| formula | symmetry | system | functional | remark | formation enthalpy [eV per atom] |
|---|---|---|---|---|---|
| ZnCd$_5$S$_4$Te$_2$ | P3m1, #156 | - | PET-MAD-S 1.6+D3(BJ) (machine-learned potential) | - | -0.71 |
| Pt3Ni5 | P4/mmm | - | WC | doubtful: it includes the strain energy of another functional's geometry | -0.04 |
| VZr$_2$SSe$_5$ | P3m1, #156 | - | TM | doubtful: it includes the strain energy of another functional's geometry | -1.15 |
| YLuFe2In4 | Amm2 | - | HSE06 | - | -0.24 |
| KCaSbBr2Cl4 | C2 | - | LDA | doubtful: it includes the strain energy of another functional's geometry | -1.92 |
| InNiZrLi | P4$_2$22, #93 | - | optB86b-vdW | doubtful: it includes the strain energy of another functional's geometry | -0.19 |
| ScInSeTe2 | R-3m | R-3m order with 33% unlike pairs | rev-vdW-DF2 | - | -0.79 |
| AlGaIn6N6P2 | Cm | - | PBEsol | - | -0.13 |